{"formula": "C", "sg": "Fd-3m", "case": "Fe on C's site, charge +1, spin 1/2, about D2d symmetry, nucleus: C with 4 C at 1.51 to 1.55 Å, 2.56 Å from the atom with the most spin, mean of 8 alike", "xc": "HSE06", "carbon-13 contact hyperfine coupling [MHz]": 5.02, "dipolar part of the ¹³C hyperfine interaction, (A∥ − A_iso)/2 [MHz]": 1.37, "atomic spin population (Voronoi partitioning) [electrons]": 0.002, "integrated s spin density inside the atomic PAW sphere [electrons]": 0.001, "l = 1 component of the spin population in the atom's PAW sphere [electrons]": 0.002}
{"formula": "4H-CSi", "sg": "#186", "case": "complex of a substitutional chlorine impurity at the carbon site and a substitutional vanadium impurity at the silicon site, 4H polytype, charge -1, spin 3/2, on the hexagonal site of C and the hexagonal site of Si, about Cs symmetry, nucleus: C with 4 Si at 1.87 to 1.91 Å, 4.53 Å from the atom with the most spin, mean of 3 alike", "xc": "HSE06", "carbon-13 contact hyperfine coupling [MHz]": 6.13, "dipolar part of the ¹³C hyperfine interaction, (A∥ − A_iso)/2 [MHz]": 0.59, "atomic spin population (Voronoi partitioning) [electrons]": 0.015, "integrated s spin density inside the atomic PAW sphere [electrons]": 0.003, "l = 1 component of the spin population in the atom's PAW sphere [electrons]": 0.007}